First-principles data

Au3Lu2Y [P4/mmm] by LAK (remark: doubtful) => Im(ñ) at 589 nm 2.448
BaO [P63mc] by PBEsol => single-crystal elastic constant C11 72.81 GPa, single-crystal elastic constant C12 76.00 GPa, single-crystal elastic constant C13 23.91 GPa, single-crystal elastic constant C33 58.42 GPa, single-crystal elastic constant C44 19.62 GPa
Ag2SiSnTe4 [P1], under uniaxial strain of +4.5% in the [010] direction, other dimensions fixed by PBEsol (remark: doubtful: the gap is so narrow that the bands may be inverted) => directional harmonic mean hole mass ⟨1/m_h*⟩⁻¹ 0.284 mₑ
BiI6InNa2 [R3], biaxial ε_∥ = +1%, (0001) plane by HSE06 (remark: doubtful: the k-points may have missed a band edge, or a crossing of bands) => average electron effective mass 0.82 mₑ